First-principles data

We ran DFT-r2SCAN on a (111) slab of PtAs2 (space group Pa-3) (terminated by 3 As, with As beneath) and found that its surface formation energy is 1.61 J/m².
We ran r2SCAN with HSE06 band edges on a vacancy on the Ba sublattice in BaZnTe2O7 (space group Ama2) (remark: further charges may be stable) and found that its (2-/0) charge transition level above the VBM is 0.47 eV and its (2-/0) charge transition level below the CBM is 3.11 eV.
When a Hf-for-La substitution neighboring a Ge-for-La substitution in hexagonal La2O3 is calculated with DFT-r2SCAN, the binding energy (Ge_La^1+ + Hf_La^1+ -> (Ge_La–Hf_La)^2+, energy released on pairing) is 0.40 eV.
We ran DD-RSH-CAM on a Sb-for-Ge substitution in MgGe2O5 (space group P-1) (site 1b at 0 0 0.5) and found that its (1-/1+) charge transition level above the VBM is 5.64 eV and its (1-/1+) charge transition level below the CBM is 0.77 eV.
When a disordered solid solution of Ni0.5Mg0.5Ta2O6 (space group P4_2/mnm) is calculated with r2SCAN+U, the formation energy is -3.01 eV per atom.
We ran DFT-HSE06 on a S-for-N substitution in Sr5Mo2N7 (space group P-1) (site 2i at 0.47 0.35 0.42) (remark: further charges may be stable) and found that its (0/1+) charge transition level above the VBM is 1.50 eV and its (0/1+) charge transition level below the CBM is 0.59 eV.
When Sn on In's site next to a vacancy of Zn in InGaZnO4 (space group P2/m) (an ordered alloy) is calculated with DFT-HSE06 (remark: Sn_In–v_Zn can rearrange into a lower defect), the total magnetic moment in charge state -1 is 0 μB.
When Sb on Sn's site in Ba2Sn3O8 (space group C2/m) (site 2a at 0 0 0) is calculated with r2SCAN with HSE06 band edges (remark: further charges may be stable), the number of unpaired electrons per defect of charge +1 is 0.00 and the number of unpaired electrons per defect of charge 0 is 1.
We ran DFT-r2SCAN on a neutral Pt vacancy in L12 Pt3Zn (space group Pm-3m) (Pt-rich) and found that its defect formation energy is 1.38 eV.
We ran r2SCAN+rVV10 with HSE06 band edges on N on S's site in WSeS (space group P-3m1) (in the growth that favours it most) and found that its defect formation energy at mid-gap is 1.13 eV.
When a N-for-O substitution in ZnTa2O6 (space group P4_2/mnm) (site 4f at 0.31 0.31 0, in the growth that favours it most) is calculated with r2SCAN with HSE06 band edges, the E_form at the VBM (q = +1) is 1.53 eV, the E_form at the VBM (q = 0) is 2.51 eV and the E_form at the VBM (q = -1) is 3.96 eV.
We ran r2SCAN with HSE06 band edges on a vanadium self-interstitial in ilmenite-type CuVO3 (space group R-3) (in the growth that favours it most) (remark: further charges may be stable) and found that its E_form at the VBM (q = -1) is 4.65 eV, its E_form at the VBM (q = -2) is 5.95 eV and its E_form at the VBM (q = -3) is 6.99 eV.
We ran DFT-r2SCAN on a (101) slab of NdZn2 (space group Imma) (terminated by 2 Zn, with Nd beneath) and found that its shift of the outer Zn atoms toward the vacuum, relative to the slab midplane is -0.09 Å.
When a Ca-for-Al substitution neighboring a C-for-N substitution in 2H-AlN is calculated with DFT-r2SCAN, the binding energy (C_N^0 + Ca_Al^0 -> (C_N–Ca_Al)^0, energy released on pairing) is 0.96 eV, the binding energy (C_N^0 + Ca_Al^1- -> (C_N–Ca_Al)^1-, energy released on pairing) is 0.69 eV and the binding energy (C_N^1- + Ca_Al^1- -> (C_N–Ca_Al)^2-, energy released on pairing) is -0.88 eV.
When the (60-1) surface of SrBi2O4 (space group C2/m) (ending in Bi over O (out of 4 O), half a plane of O, Bi, Sr, Bi, half a plane of O, 3 O (out of 4 O), Bi and Sr, from the bulk band edges) is calculated with r2SCAN+rVV10, the E_vac − E_CBM is 2.03 eV.
We ran DFT-r2SCAN on a (001) slab of alpha-Tb2Si2O7 (O-terminated, with O, O and Si beneath) and found that its surface formation energy is 1.10 J/m².